DFT results

Within TASK, ordered Ga0.5Al0.5S (Pnma, #62) is found to have a computed minimum direct band gap of 2.711 eV.
P2 Ru3 Ti2 (R3m, #160) was studied in mTASK, where its directional harmonic mean hole mass ⟨1/mh*⟩⁻¹ equals 0.318 m_e.
Mg4 O3 S1 (Amm2, #38) was studied in r2SCAN, where its average volume per atom equals 14.7 A^3/atom.
Within MS-PBEl, TaNiAs (P63/mmc) is found to have a mean density of states in a window of roughly ±0.2 eV centred on EF of 0.414 states/eV per atom.
Hf2 Mo1 Si2 Zr1 (Fmm2, #42) was studied in optB86b-vdW, where its mean density of states in a window of roughly ±0.2 eV centred on EF equals 0.665 states/eV per atom.
Within GFN1-xTB (tight binding), C5 Pb1 Si4 (Imm2, #44) is found to have a CBM effective mass of 0.37 m_e.
MgAu2Sn (Pm) was studied in PBEsol, where its average volume per atom equals 19.8 A^3/atom.
Ge1 Hf1 O3 (R3m, #160) was studied in SG4, where its CBM effective mass equals 0.61 m_e.